{"formula": "elemental silicon", "case": "diffusion of the B_Si-Va_Si complex, charge state -1, unpaired electrons: 2", "xc": "RPA+ on HSE06's orbitals", "remark": "The program warned of lost_moment; this method missed its lab check", "ΔEm for three-dimensional migration [eV]": 2.11}
{"formula": "Al2O3", "sg": "R-3c", "case": "Au migration by the interstitial mechanism, corundum, charge +1", "xc": "hybrid DFT (HSE06)", "ΔEm for 3D migration [eV]": 1.37}
{"formula": "gallium sesquioxide", "case": "diffusion of the Al_Ga-Va_Ga complex, β-phase, charge state -3", "xc": "RPA+ on r2SCAN's orbitals", "remark": "r2SCAN's barrier changed by -0.31 eV from the smaller supercell to the larger, so it may not be converged in the cell's size; this method missed its lab check", "Em along [0 1 0] [eV]": 2.18}
{"formula": "trigonal lanthanum sesquioxide", "sg": "P-3m1", "case": "diffusion of the N_O-Va_O complex, hexagonal, charge state -1", "xc": "DFT (r2SCAN)", "remark": "At the highest saddle the closed shell isn't the lowest electronic state", "2D migration barrier in the (0 0 1) plane [eV]": 1.85, "highest saddle-point energy for solute jumps [eV]": 1.85, "three-dimensional diffusion barrier (upper limit) [eV]": 2.02}
{"formula": "diindium trioxide", "case": "diffusion of the Be_In-Va_In complex, bixbyite, charge state -4", "xc": "RPA+ on r2SCAN's orbitals", "remark": "The guest and the vacancy have formal charges of one sign, so they may repel, and be kept together only by the definition; this method missed its lab check", "ΔEm for three-dimensional migration [eV]": 1.98}
{"formula": "cubic carborundum", "sg": "F-43m", "case": "La_i migration, 3C, charge state +3", "xc": "DFT (r2SCAN)", "ΔEm for 3D migration [eV]": 3.14}
{"formula": "hafnium(IV) silicate", "case": "K_i migration, zircon-type, charge state +1", "xc": "RPA+ on HSE06's orbitals", "remark": "this method missed its lab check", "Em along [0 0 1] [eV]": 0.04}
{"formula": "rhombohedral Ga4CdAs4Se", "sg": "R3m", "case": "Cd vacancy (Va_Cd) diffusion, ion charge: 2, path: the easiest", "xc": "HSE06 on a learned potential's paths", "migration energy [eV]": 0.84}
{"formula": "potassium hydride", "case": "K vacancy (Va_K) diffusion, rock-salt, charge state -1", "xc": "hybrid DFT (HSE06)", "Em (shortest jump, 4.00 Å) [eV]": 0.46}
{"formula": "tungsten(IV) sulfide", "case": "B_i migration, bulk 2H, charge state -1", "xc": "hybrid DFT (HSE06)", "remark": "this method missed its lab check", "migration energy barrier Em within the (0 0 1) plane [eV]": 1.80}
{"formula": "GaAlN2", "sg": "P3m1", "case": "Al migration by the interstitial mechanism, charge: 3, path: the easiest", "xc": "HSE06 on a learned potential's paths", "migration energy [eV]": 1.26}
{"formula": "indium monophosphide", "case": "diffusion of the Se_P-Va_P complex, charge state 0", "xc": "hybrid DFT (HSE06)", "remark": "this method missed its lab check", "ΔEm for three-dimensional migration [eV]": 2.31}
{"formula": "germanium(IV) oxide", "case": "Ag_i migration, rutile, charge state +1", "xc": "hybrid DFT (HSE06)", "remark": "this method missed its lab check", "Em along [0 0 1] [eV]": 0.17}
{"formula": "monoclinic zirconium(IV) oxide", "sg": "P2_1/c", "case": "In_i migration, monoclinic, charge state +1", "xc": "hybrid DFT (HSE06)", "2D migration barrier in the (1 0 0) plane [eV]": 2.03}
{"formula": "tetragonal Sn2ZnCdCu4S8", "sg": "P-42m", "case": "Cu vacancy (Va_Cu) diffusion, ion charge: 1, path: the easiest", "xc": "HSE06 on a learned potential's paths", "migration energy [eV]": 1.06}
{"formula": "HfO2", "case": "La migration by the interstitial mechanism, monoclinic, charge +3", "xc": "DFT (r2SCAN)", "remark": "In r2SCAN a form with the displaced host atom further from the guest, or the host further rearranged, lies up to 0.1 eV below the lowest compact form; this method missed its lab check", "Em along [1 1 0] [eV]": 2.03}